Simulation summary

Ga₂In [Fd3̄m, no. 227], Hg at the In position, 1/8 substitution by r2SCAN+rVV10 (remark: doubtful) -> DOS within ~0.4 eV of EF 0.416 states/eV per atom
AlGa₄P₃As₂ [F222, no. 22] by PET-OMAD-S (machine-learned potential) -> volume 21.2 Å^3/atom